Calculated properties

Crystal, Symmetry, Case, Theory, Result
cobalt nickel silicide (CoNiSi4), "C2/m, No. 12", "(100) slab, 18.5 Å film", GGA-PBEsol, surface formation energy 1.51 J/m2
GeHfN8Si4, "P1, No. 1", -, PET-OMat-S (machine-learned potential), transverse elastic wave velocity in the polycrystal 4.121 km s⁻¹; Debye temperature ΘD from the average sound velocity 616.9 K
ordered In0.5Ga0.5As0.5Sb0.5, "Pmm2, No. 25", "(010) slab, 15.4 Å film", PET-OMAD-S (machine-learned potential), surface formation energy 0.48 J/m2
ordered NiGe0.5Si0.5, "Pmm2, No. 25", "(110) slab, 6.9 Å film", GGA-PBEsol, electronic DOS in a window of about ±0.2 eV centered on the Fermi energy 0.368 states/eV per atom